| Compound | Space group | Case | Method | Average distance between Br and its 2 nearest neighbours [Å] | Average distance between Cl and its 2 nearest neighbours [Å] |
|---|---|---|---|---|---|
| PdBrCl | #13 | m/n superlattice, m = 2, n = 2 | rev-vdW-DF2 | 2.458 | 2.332 |